MACE-MPA-0 (machine-learned potential) gives neutral antisite yttrium on the calcium sublattice (Y_Ca) (next to 3 Ca, 12 Ni and 1 Y) in Ca3YNi8 (Cm) (36-atom cell, chemical potentials of the pure elements) an E_f of -0.69 eV.

BEEF-vdW predicts that the (100) surface of Co3Al2B2 (Cmmm) (5.8 Å thick film) (remark: doubtful: the cells may differ in a second way, such as a distortion that only some of them made, so their differences needn't come from the stated change) has a density of states within about 0.2 eV of the Fermi energy of 0.707 states/eV per atom and a spin polarisation near the Fermi level of -19.38 %.